Calculated properties

Formula & Symmetry & System & Functional & Remark & Result & expt. \\
\hline
Ga3Al2P3As2 & Cm & In substituting for Ga (next to 4 As), 1 in 9 & DFT-LDA & - & substitution energy 0.52 eV & - \\
MoSi2-type AlAu2 & - & (001) facet, film thickness 4.4 Å & DFT (PBEsol) & - & work function 4.76 eV & - \\
In2Ga3As5 & Cm, #8 & - & revPBE+D3 & - & calculated gap between filled and empty levels 0.000 eV & - \\
CuAl6 & C2/m, #12 & (100) facet, film thickness 16.8 Å & DFT (PBE) & doubtful: it includes the strain energy of another functional's geometry & surface energy 0.94 J/m2 & - \\
Li3OCl & Pm-3m, #221 & N_O defect, site fraction 1/8 & DFT (r2SCAN) & - & lattice constant a 3.862 Å; mean distance from the doped site to its 6 nearest neighbours 1.986 Å; change in volume per atom 1.832 % & - \\
CoCuAl2 & P4/mmm, #123 & V_Co× defect, 32-atom supercell, elemental reference states & PET-OMat-S (machine-learned potential) & - & defect formation energy 1.02 eV & - \\
BeCo2Si & Fm-3m & - & MACE-MPA-0 (machine-learned potential) & - & volume 9.6 Å³/atom & - \\
AlIn3P2AsSb & Pmm2 & - & PET-MAD-S 1.6+D3(BJ) (machine-learned potential) & - & energy of formation -0.35 eV/atom & - \\
FeSb2 & - & (001) surface slab, ~8 Å thick, outermost Fe replaced by Cr & DFT (PBE) & - & mean distance to the nearest neighbour 2.571 Å; height between the outermost atoms 6.992 Å; distance from a replaced site to the nearest atom of the rest of the film 2.680 Å & - \\
InGaS2 & R3m & sheet, 4 layers & PBE+D3(BJ) & - & calculated smallest direct gap 0.908 eV & - \\
rock-salt MgO & - & (110) facet, film thickness 15.0 Å & DFT-LDA & - & calculated smallest direct gap 2.102 eV & bulk MgO (rock-salt, Fm-3m): band gap 7.8 eV (approximate) \\
SnPtSe3S & - & ultrathin sheet & hybrid DFT (HSE06) & - & calculated band gap 1.69 eV & - \\